We ran r2SCAN ΔSCF on r2SCAN+rVV10 geometries on a surface Hf atom (bonded to 6 O, and to Br of the adsorbate; 1.3 Å below the adsorbate-free surface's top heavy atom; one of 4 alike) beside reacted SiBr4 (split into Br3Si (on Hf and O) and Br (on Hf)) on clean monoclinic HfO<sub>2</sub>(-111) slab (adsorbed at an areal density of 0.76/nm²) (remark: its lab check passed, but had no case like this; other products may be lower; less sure for a transition metal in a compound) and found that its ΔBE(Hf 4f7/2) vs. the substrate peak is 0.01 eV, its initial-state part of BE(Hf 4f7/2) − BE(substrate Hf 4f7/2) is 0.03 eV and its Hf 4f7/2 XPS shift due to final-state effects, measured from the substrate's own peak is -0.02 eV.